Calculated properties

Au$_3$Cd$_5$ (#140), crystal structure from r2SCAN by r2SCAN+SOC → average carrier speed at the Fermi level 12.1 ×10⁵ m/s
LaRhGe$_3$ (#107), crystal structure from r2SCAN by LAK → average carrier speed at the Fermi level 6.68 ×10⁵ m/s
A15 Nb$_3$Os (#223), crystal structure from r2SCAN by LAK → average carrier speed at the Fermi level 5.20 ×10⁵ m/s
IrIn2 (Fddd), r2SCAN structure, axes a < b < c by PBEsol → average carrier speed at the Fermi level 5.77 ×10⁵ m/s
orthorhombic Mo$_2$NiB$_2$, r²SCAN geometry, a < b < c setting by r2SCAN → average carrier speed at the Fermi level 3.93 ×10⁵ m/s
CaRhIn$_4$ (#51), crystal structure from r²SCAN, cell edges b, c, a in order of increasing length by PBEsol → average carrier speed at the Fermi level 7.49 ×10⁵ m/s
BaPdAs (P-6m2), r2SCAN structure by PBEsol (remark: without dispersion, so weakly bound layers or chains may lie too far apart) → average carrier speed at the Fermi level 6.31 ×10⁵ m/s
YB$_4$ (#127), crystal structure from r2SCAN by r2SCAN+SOC → average carrier speed at the Fermi level 6.99 ×10⁵ m/s